Computed values

The (001) facet of PbSnSe₂ in P4/nmm, tetragonal (slab thickness = 12.1 Å) was studied in DFT (PBEsol), where its mean distance to the nearest neighbour equals 2.815 Å, its distance between the film's outermost nuclei equals 8.844 Å and its shortest distance between two atoms equals 2.790 Å.

The (101̄0) facet of La₃RhPt₂In₃ in P6̄2m, hexagonal (slab thickness = 13.3 Å) was studied in DFT (r2SCAN), where its mean distance to the nearest neighbour equals 2.862 Å, its distance between the film's outermost nuclei equals 11.74 Å and its shortest distance between two atoms equals 2.744 Å.

The (112̄0) facet of AgIn₃ in P6̄m2, hexagonal (slab thickness = 6.5 Å) was studied in DFT (r2SCAN), where its mean distance to the nearest neighbour equals 2.836 Å, its distance between the film's outermost nuclei equals 4.924 Å and its shortest distance between two atoms equals 2.810 Å.

Within DFT (r2SCAN), the (110) surface of VCo4Al5 in P4/mmm (4.0 Å film) is found to have a mean distance to the nearest neighbour of 2.429 Å, a distance between the film's outermost nuclei of 2.082 Å and a shortest distance between two atoms of 2.411 Å.

Within DFT (PBEsol), a (100) slab of BaPt₂Zn₄ (approximately 8 Å thick, indexed in the ordered unit cell, with Ga on the outermost Zn sites) is found to have a mean distance to the nearest neighbour of 2.591 Å, a height between the outermost atoms of 8.491 Å and a distance from a replaced site to the nearest atom of the rest of the film of 2.418 Å.

The (10-10) surface of IrAl2 in P-62m (6.1 Å film) was studied in DFT (r2SCAN), where its mean distance to the nearest neighbour equals 2.499 Å, its distance between the film's outermost nuclei equals 4.548 Å and its shortest distance between two atoms equals 2.438 Å.

Within HSE06+D3, a nanosheet of WMo₂S₄Te₂ in Cm, monoclinic (2-layer slab) is found to have a mean distance to the nearest neighbour of 2.449 Å, a height between the outermost atoms of 10.66 Å and a mean spacing of the layers of 6.727 Å.

A nanosheet of Pt₂SSe₃ in Pm, monoclinic (thickness 1 layer) was studied in HSE06+D3, where its mean distance to the nearest neighbour equals 2.444 Å, its height between the outermost atoms equals 2.784 Å, its lattice constant a equals 3.633 Å and its lattice constant b equals 12.59 Å.